Ni₂F₅ (C2/m)
functional: r2SCAN+U
mean Bader charge (Ni): 1.67 e
mean Bader charge (F): -0.67 e

Pd₅AgAl₆ (P2/m)
functional: DFT-r2SCAN
mean Bader charge (Pd): -1.85 e
mean Bader charge (Ag): -1.15 e
mean Bader charge (Al): 1.73 e

U₂PuN₃ (Immm)
functional: DFT-r2SCAN
mean Bader charge (U): 1.84 e
mean Bader charge (Pu): 1.52 e
mean Bader charge (N): -1.73 e

Zn7Ga (I4/mmm)
functional: DFT-r2SCAN
mean Bader charge (Zn): 0.02 e
mean Bader charge (Ga): -0.14 e

LaMgCu₄ (F-43m)
functional: DFT-r2SCAN
mean Bader charge (La): 1.22 e
mean Bader charge (Mg): 1.47 e
mean Bader charge (Cu): -0.67 e

ordered VSe₀.₅S₁.₅ (C2/m)
functional: r2SCAN+rVV10
mean Bader charge (V): 1.53 e
mean Bader charge (Se): -0.61 e
mean Bader charge (S): -0.82 e

Ag₃CuS₂ (I4₁/a)
functional: DFT-r2SCAN
mean Bader charge (Ag): 0.36 e
mean Bader charge (Cu): 0.39 e
mean Bader charge (S): -0.74 e

Pb2ScInBr8 (P2/m)
functional: r2SCAN+rVV10
mean Bader charge (Pb): 1.22 e
mean Bader charge (Sc): 1.92 e
mean Bader charge (In): 0.77 e
mean Bader charge (Br): -0.64 e

NaSrTlSn (F-43m)
functional: DFT-r2SCAN
mean Bader charge (Na): 0.79 e
mean Bader charge (Sr): 1.29 e
mean Bader charge (Tl): -0.56 e
mean Bader charge (Sn): -1.53 e

Sc₂RuSnC (P4/mmm)
functional: DFT-r2SCAN
mean Bader charge (Sc): 1.57 e
mean Bader charge (Ru): -0.36 e
mean Bader charge (Sn): -1.13 e
mean Bader charge (C): -1.65 e

LaBi3Cr4O12 (Pm)
functional: r2SCAN+U
mean Bader charge (La): 2.15 e
mean Bader charge (Bi): 1.97 e
mean Bader charge (Cr): 1.86 e
mean Bader charge (O): -1.29 e

Tl₂InVBr₆ (P-1)
functional: r2SCAN+U+rVV10
mean Bader charge (Tl): 0.72 e
mean Bader charge (In): 0.78 e
mean Bader charge (V): 1.62 e
mean Bader charge (Br): -0.64 e

K3Cr2Cl9 (P63/m)
functional: r2SCAN+U+rVV10
mean Bader charge (K): 0.89 e
mean Bader charge (Cr): 1.63 e
mean Bader charge (Cl): -0.66 e

PaSiB (P-6m2)
functional: DFT-r2SCAN
mean Bader charge (Pa): 1.40 e
mean Bader charge (Si): 0.66 e
mean Bader charge (B): -2.06 e

CsHgScBr₆ (P312)
functional: r2SCAN+rVV10
mean Bader charge (Cs): 0.88 e
mean Bader charge (Hg): 0.80 e
mean Bader charge (Sc): 1.94 e
mean Bader charge (Br): -0.60 e

Sr5Cr3O12F (P21)
functional: r2SCAN+U
mean Bader charge (Sr): 1.67 e
mean Bader charge (Cr): 2.07 e
mean Bader charge (O): -1.14 e
mean Bader charge (F): -0.87 e

Ni₃IrCu₂ (Fddd)
functional: DFT-r2SCAN
mean Bader charge (Ni): 0.11 e
mean Bader charge (Ir): -0.59 e
mean Bader charge (Cu): 0.12 e

LiPdRhF6 (P-31c)
functional: DFT-r2SCAN
mean Bader charge (Li): 0.92 e
mean Bader charge (Pd): 1.36 e
mean Bader charge (Rh): 1.69 e
mean Bader charge (F): -0.66 e

NaErS₂ (R-3m)
functional: DFT-r2SCAN
mean Bader charge (Na): 0.87 e
mean Bader charge (Er): 1.97 e
mean Bader charge (S): -1.42 e

NbCoRu (P63/mmc)
functional: DFT-r2SCAN
mean Bader charge (Nb): 1.26 e
mean Bader charge (Co): -0.55 e
mean Bader charge (Ru): -0.71 e

NbPdP (Pnma)
functional: DFT-r2SCAN
mean Bader charge (Nb): 1.21 e
mean Bader charge (Pd): -0.36 e
mean Bader charge (P): -0.85 e

C₂₆H₂₄MnN₆O₂S₂ (P-1)
functional: r2SCAN+rVV10
mean Bader charge (N): -1.38 e
mean Bader charge (H): 0.08 e
mean Bader charge (Mn): 1.50 e
mean Bader charge (C): 0.27 e
mean Bader charge (O): -1.19 e
mean Bader charge (S): 0.16 e

SrCuScSe₃ (Pnma)
functional: DFT-r2SCAN
mean Bader charge (Sr): 1.52 e
mean Bader charge (Cu): 0.30 e
mean Bader charge (Sc): 1.80 e
mean Bader charge (Se): -1.21 e

Ca2ZnGa (Fm-3m)
functional: DFT-r2SCAN
mean Bader charge (Ca): 1.30 e
mean Bader charge (Zn): -1.04 e
mean Bader charge (Ga): -1.56 e